Calculated properties

Within HSE, Sr2HgO3 (space group R-3m) is found to have a calculated band gap of 3.68 eV. Within revTPSS, Ra2ZnWO6 (space group Fm-3m) is found to have a calculated band gap of 3.09 eV. Pb2Sn2S3Se (space group R3m) was studied in optB88-vdW, where its E_f equals -0.64 eV/atom. 2H-tin disulfide was studied in TASK, where its calculated min. direct gap equals 2.712 eV. As measured, it has a smallest direct gap of 2.88 eV (CdI2 type, single crystal, forbidden direct transitions, optical absorption). Within BLYP, CuBC4N4 (space group P-43m) is found to have an average volume per atom of 16.5 Å3/atom. Within GGA-PBEsol, MoGeP (space group P4/nmm) (remark: without LO-TO splitting) is found to have a maximum zone-center phonon frequency (no LO-TO splitting) of 347 cm^-1. Within GGA-PBEsol, SrLaRu2Sn2 (space group P4mm) is found to have an average volume per atom of 24.9 Å3/atom. Within r²SCAN, ordered Ta2Mo0.5W0.5 (space group Cmmm) is found to have a D_calc of 16.17 g/cm^3, an average nearest-neighbor distance ⟨dNN⟩ of 2.734 Å, a lattice parameter along the a axis of 4.697 Å, a b lattice parameter of 13.54 Å, a lattice constant c of 3.240 Å and a mean Ta–neighbor distance (8 nearest neighbors) of 2.827 Å. Al5P2AsSb2 (space group R3m) was studied in vdW-DF3-opt2 (remark: doubtful: it includes the strain energy of another functional's geometry), where its E_f equals -0.37 eV/atom. Within r²SCAN, BaCaTiSnO6 (space group F-43m) (remark: doubtful: the cell and its end members may not have kept one structure) is found to have an enthalpy of mixing ΔH_mix from the Fm-3m end members Ba2TiSnO6 and Ca2TiSnO6 of 14.59 meV/atom. NaCaLuH6 (space group P-6) ((0001)-plane biaxial strain: -1%) was studied in GGA-PBEsol, where its lowest zone-center optical phonon frequency (negative if imaginary) equals 50.55 cm^-1, its direction-averaged optical dielectric constant equals 4.798, its directionally averaged long-wavelength refractive index equals 2.191 and its signed birefringence (nε − nω) equals 0.026. CaRuO4 (space group I41/a) ((001)-plane biaxial strain: +1%) was studied in HSE, where its calculated min. direct gap equals 2.239 eV, its maximum site-projected spin moment equals 0.948 μ_B, its E_strain equals 1.281 meV/atom and its mean in-plane stress (negative in compression) equals 1.547 GPa. Sc2Pd2AgAu (space group Amm2) was studied in HSE, where its mean density of states in a window of roughly ±0.2 eV centred on EF equals 0.481 states/eV per atom. Within r2SCAN+SOC, PdAuZn (space group I4mm) (+2.25% biaxial strain in the (001) plane, other dimensions held) is found to have a mean density of states in a window of roughly ±0.2 eV centred on EF of 0.313 states/eV per atom and an average electron speed at the Fermi level of 8.456 10⁵ m/s. Within HSE12, Al3Ga2PAs4 (space group Imm2) (remark: without LO-TO splitting) is found to have a maximum zone-center phonon frequency (no LO-TO splitting) of 434 cm^-1. Within HSE, HfNb2Pt (space group P42/mmc) is found to have a calculated band gap of 0.00 eV. In2Al2NSb3 (space group Pmm2) was studied in r²SCAN, where its E_f equals -0.08 eV/atom. Within PBEsol+DMFT, HgTiO3 (mercury titanate) (space group R-3) is found to have a largest local d moment surviving at long times in the paramagnet of 0.000 μ_B and a largest instantaneous d-electron local moment of 1.167 μ_B. Within LDA, L12 Ni3Ge (space group Pm-3m) (-0.8% axial strain in the [111] direction) is found to have an average volume per atom of 10.7 Å3/atom. TiTa2Mo5 (space group I4/mmm) was studied in r²SCAN (remark: doubtful: the average over energy may be far from the value at the Fermi level itself, and can even change the other way), where its mean density of states in a window of roughly ±0.2 eV centred on EF equals 0.764 states/eV per atom. chalcopyrite zinc tin phosphide (space group I-42d) was studied in PET-OMat-S (machine-learned potential), where its average volume per atom equals 23.2 Å3/atom. ZrAgGa (space group P-6m2) was studied in r²SCAN, where its calculated band gap equals 0.00 eV. Within GGA-PBEsol, zircon-type lutetium phosphate (-1.5% axial strain in the [001] direction) is found to have a calculated min. direct gap of 6.067 eV. Experiment gives unstrained LuPO4 (I41/amd) a band gap of 8.27 eV (approximate). Within HSE06+D3(BJ), C4F12P2 (space group P-1) (under an applied pressure of 0.5 GPa) is found to have a calculated min. direct gap of 5.315 eV. Sc3TaO (space group Pm-3m) was studied in MACE-MPA-0 (machine-learned potential) (remark: without LO-TO splitting), where its maximum zone-center phonon frequency (no LO-TO splitting) equals 412 cm^-1. AlIn3NP3 (space group Cm) (shear strain of +1.2% between the [100] and [010] directions) was studied in r²SCAN, where its lowest zone-center optical phonon frequency (negative if imaginary) equals 57.30 cm^-1. Within r²SCAN, RhTi3 (space group Pm-3m) is found to have a mean density of states in a window of roughly ±0.2 eV centred on EF of 1.544 states/eV per atom and an average electron speed at the Fermi level of 2.571 10⁵ m/s. Within r²SCAN, VRuIr2O8 (space group Immm) (remark: doubtful: the cell and its end members may not have kept one structure) is found to have an enthalpy of mixing ΔH_mix from the Cmmm end members RuIrO4 and VIrO4 of -0.479 meV/atom. In3Ga2P3Sb2 (space group R3m) (+2% axial strain in the [1-100] direction) was studied in PBEsol0+SOC, where its E_strain equals 3.553 meV/atom and its uniaxial stress σ (positive in tension) equals 1.933 GPa. Within HSE, PbSnSSe (space group R3m) (+1.6% uniaxial strain along [1-100], other dimensions held) is found to have a calculated min. direct gap of 0.418 eV. Within HSE, In3BN2P2 (space group P-4m2) is found to have an average volume per atom of 16.6 Å3/atom. CaPdF5 (space group C2/c) was studied in vdW-DF2, where its E_f equals -2.68 eV/atom.